- Sc2NS (space group P63/mmc): r2SCAN resistivity at 300 K 27.6 μΩ cm
- NaCl-type YS: PBEsol resistivity at 300 K 18.9 μΩ cm
- LiNi6Si4 (lithium nickel silicide) (space group P-6m2): r2SCAN resistivity at 300 K 26.2 μΩ cm
- SrZnSi (space group P-6m2): r2SCAN resistivity at 300 K 51.0 μΩ cm
- ordered MgCuGe0.5Si0.5 (space group P4/nmm): r2SCAN resistivity at 300 K 8.3 μΩ cm
- Sc4SnCN2 (space group P3m1): PBEsol resistivity at 300 K 29.4 μΩ cm
- CaLa2Si2Te2 (space group R-3m): r2SCAN resistivity at 300 K 55.4 μΩ cm
- Sc3Ir3SiP2 (space group P-62m): r2SCAN resistivity at 300 K 35.7 μΩ cm
- ScRhPd4H4 (space group Cmmm): PBEsol resistivity at 300 K 29.4 μΩ cm
- MgHf2N3 (space group P-3m1): PBEsol resistivity at 300 K 38.2 μΩ cm
- LuTc4P2 (lutetium technetium phosphide) (space group Cmmm): PBEsol resistivity at 300 K 24.5 μΩ cm
- La-Zn-Al compound LaZnAl3 (space group I4mm): PBEsol resistivity at 300 K 25.0 μΩ cm
- Li2Ag5In (space group I4/mmm): PBEsol resistivity at 300 K 5.8 μΩ cm
- YCoIn5 (space group P4/mmm): r2SCAN resistivity at 300 K 13.7 μΩ cm
- Pd-Be compound Pd4Be3 (space group I4/mmm): PBEsol resistivity at 300 K 5.1 μΩ cm
- LaScSi2H2 (space group Amm2): r2SCAN resistivity at 300 K 27.1 μΩ cm
- Pt-In compound PtIn (space group P6/mmm): PBEsol resistivity at 300 K 7.4 μΩ cm
- LiNiGe (lithium nickel germanide) (space group P4/nmm): PBEsol resistivity at 300 K 19.9 μΩ cm
- RbBaNiH6 (rubidium barium nickel hydride) (space group F-43m): r2SCAN resistivity at 300 K 26.2 μΩ cm
- BaZn2Si2 (barium zinc silicide) (space group I4/mmm): r2SCAN resistivity at 300 K 23.4 μΩ cm
- Ti2TaB4 (titanium tantalum boride) (space group Pmm2): r2SCAN resistivity at 300 K 9.9 μΩ cm
- NaFe2Al6Si3 (space group P6/mmm): r2SCAN resistivity at 300 K 21.7 μΩ cm
- Pd-Cu-Au-Zn compound PdCuAuZn (space group Pmmm): PBEsol resistivity at 300 K 4.9 μΩ cm
- Sr-Cu-Ga compound SrCu2Ga (space group R-3m): PBEsol resistivity at 300 K 13.7 μΩ cm